Task: estimate the PBEsol+SOC result for Co2 Rh3 in Cmmm.
Answer: N(E) within ~0.2 eV of E_F 1.332 states/eV per atom, largest single-site spin moment (m_max) 1.710 Bohr magnetons and maximum absolute local orbital moment 0.074 Bohr magnetons